Computed values

COH adsorbed on Mo(110) by rev-vdW-DF2 => nearest surface Mo distance from adsorbate C 2.09 Å, C–O bond length in the adsorbate 1.37 Å, O–H bond length in the adsorbate 0.98 Å